Calculated properties

crystal	space group	case	method	remark	result
KBaSb	F-43m	(110) facet, t_film = 17.3 Å	LAK	doubtful: it includes the strain energy of another functional's geometry	γ_surf 0.39 J/m2
Na4LiI5	Immm	-	WC	-	reciprocal of the direction-averaged inverse hole effective mass 0.774 m_0
TiCuAl	I4mm	Cu-site Au, site fraction 1/9	GGA-PBEsol	-	ΔE_sub -0.44 eV
TiV6Mo5	-	(010) slab, approx. thickness: 13 Å, orientation: {110} (parent cubic basis), substitution: Ta for outermost V	r²SCAN	-	density of states N(E) averaged over approximately EF ± 0.2 eV 1.013 states/eV per atom
AlGaS2F2	Pm	-	SCAN	doubtful: it includes the strain energy of another functional's geometry	E_mix (ref. GaSF and AlSF, both P3m1) 0.416 meV per atom
Hf10Ge7	P-31m	neutral Ge vacancy defect (12-fold site), simulation box of 34 atoms	r2SCAN+rVV10	-	density of states N(E) averaged over approximately EF ± 0.4 eV 0.597 states/eV per atom
RbAgC2	P4/mmm	(110) facet, t_film = 18.9 Å	BLYP	-	IP 4.79 eV
MgGeAsP	I2_12_12_1	-	MS2	-	E_form -0.35 eV atom⁻¹